B on Si's site near the interface of SiO2 on Si(001), d_int = 3.7 Å (in Si, from interface #1); r2SCAN (remark: one site in one model; shallow levels aren't counted); most stable charge state over the full Si bandgap -1 e
Si dangling bond (backed by two N and one O) with Sb in place of the Si near the interface of Si4O5N2 on Si(001), 1.9 Å into the a-Si₄O₅N₂ from interface 1; r2SCAN (remark: one site in one model; shallow levels aren't counted); most stable charge state over the full Si bandgap 0.00 e